When interstitial H near the interface of SiO2 on relaxed Si0.25Ge0.75(001) (0.4 Å into the Si0.25Ge0.75 from interface 1, bonded to 2 Si at charge +1, bonded to 1 Si at charge -1, Fermi level at the VBM of Si0.25Ge0.75, against H2 molecules) is calculated with r2SCAN (remark: one site in one model; not checked against measurements), the formation energy of the +1 charge state is 0.83 eV and the formation energy of the 0 charge state is 1.34 eV.